Simulation summary

PBEsol predicts that monoclinic HfNb2MoN4 (P2/m) (+2% (001) biaxial strain) has a calculated bandgap of 0.0 eV.

PBEsol gives a free-standing 2D crystal of GaSbSe2Te (both in-plane lattice constants changed by +1.5%) (remark: without LO-TO splitting) a highest Γ-point phonon frequency of 214 cm⁻¹.

PBEsol predicts that TiSiO4 (C2) has a formation energy from the elements of -2.9 eV per atom.

PBE+U predicts that tetragonal EuGd2Se4 (I-42d) has a magnetic moment per atom of 3.0 μB per atom.

LDA predicts that orthorhombic Ni2InAs (Pmn21) has a density of states within about 0.2 eV of the Fermi energy of 0.319 states/eV per atom.

r2SCAN predicts that cubic Be4TeSe3 (P-43m) has a calculated bandgap of 2.5 eV.

PET-OMat-S (machine-learned potential) gives HfTa2ZrSi4 (Pmm2) (+2% biaxial strain in the (001) plane) a volume per atom of 17 Å³/atom.

r2SCAN gives tetragonal Ba2ZrTiO6 (P4/mmm) a formation energy from the elements of -3.5 eV per atom.

PBE predicts that rhombohedral RuAu4 (R-3m) (+1.5% (0001) biaxial strain) has an a of 2.916 Å, a c lattice constant of 35.32 Å, a density of 17.03 g/cm³, an avg. NN distance rNN of 2.851 Å, a distance from gold to the closest atom in its first coordination shell of 2.808 Å and a longest center-to-vertex distance in the Au coordination polyhedron of 2.965 Å.

PET-OMAD-S (machine-learned potential) gives monoclinic zirconium disulfide (P21/c) (+1.6% (010) biaxial strain) a volume per atom of 20 Å³/atom.

PBE predicts that a sheet of MgC12 (on the lattice of CdC12) (remark: doubtful) has a workfunction of 3.9 eV.

PBE predicts that monoclinic CoCuAl (Pm) has an a of 4.758 Å, a b-axis length of 4.904 Å, a c lattice constant of 6.426 Å, a density of 6.689 g/cm³, an avg. NN distance rNN of 2.400 Å and a β (conventional cell) of 98.19 deg.

rVV10 predicts that orthorhombic CoPbH3 (Cmcm) (at p = 4 GPa) has a volume per atom of 11 Å³/atom.

HSE06 gives trigonal Al2GaNP2 (P3m1) a calculated direct band gap of 0.176 eV.

PET-MAD-S 1.6 (machine-learned potential) gives BaCaAg2Si2 (Pmm2) (remark: without LO-TO splitting) a highest Γ-point phonon frequency of 311 cm⁻¹.

PBE gives Cu3AsS4 (Pmn21) (+0.5% biaxial strain in the (001) plane) a longest center-to-vertex distance in the As coordination polyhedron of 2.311 Å and an ε⊥ (normal to the (001) plane) of -0.353 %.

r2SCAN gives epsilon-iron monosilicide (P213) (+1.6% uniaxial deformation along [111], cell otherwise fixed) an energy difference ΔE with respect to the unstrained lattice of 3.873 meV/atom and an applied uniaxial stress (σ > 0 for tension) of 7.309 GPa.

PBE predicts that a free-standing 2D crystal of TiSTe has a min. optical phonon freq. at Γ (imag. as negative) of 112.4 cm⁻¹.

LDA gives cubic NbNiSi (F-43m) (at p = 4.5 GPa) a calculated bandgap of 0.0 eV.

r2SCAN predicts that cubic RbGaO2 (Fd-3m) (at p = 5 GPa) has a volume per atom of 17 Å³/atom.

revPBE predicts that Mg3PdNi8 (P-4m2) (remark: doubtful: it includes the strain energy of another functional's geometry) has a formation energy from the elements of -0.1 eV per atom.

HSE06 gives GeSiO4 (Cmmm) a calculated direct band gap of 5.441 eV.

vdW-DF-C09 predicts that ScCd3Ag4 (Im-3m) has a calculated bandgap of 0.0 eV.

TPSS gives trigonal CdAl2CGe (P3m1) a density of states within about 0.2 eV of the Fermi energy of 0.295 states/eV per atom.

PBE predicts that hexagonal CuFeP (P-62m) (at p = 4 GPa) has a volume change of -2.545 %.

LDA gives AgPbAs (P42/mmc) (remark: doubtful: it includes the strain energy of another functional's geometry) a formation energy from the elements of 0.3 eV per atom.

r2SCAN gives a free-standing 2D crystal of GeBi2Te4 (remark: doubtful) an electron affinity χ of 4.8 eV.

LDA predicts that monoclinic InGaAlP3 (Cm) (Cm ordering, 57% unlike pairs) (remark: doubtful: it includes the strain energy of another functional's geometry) has a formation energy from the elements of -0.4 eV per atom.

PBE gives Li2BiPF12 (P-1) (on the lattice of Li2BiAsF12) a calculated bandgap of 2.4 eV.

PBE+D3(BJ) predicts that rhombohedral BiSbSTe2 (R3m) has a min. optical phonon freq. at Γ (imag. as negative) of 42.79 cm⁻¹.

WC predicts that orthorhombic Fe6Co5Ni (Cmmm) has a magnetic moment per atom of 2.2 μB per atom.

MACE-MPA-0 (machine-learned potential) gives T′-La438 (+2% (100) biaxial strain, out-of-plane dimension fixed) an energy difference ΔE with respect to the unstrained lattice of 4.819 meV/atom and a direction-averaged in-plane stress σip (positive for tension) of 2.904 GPa.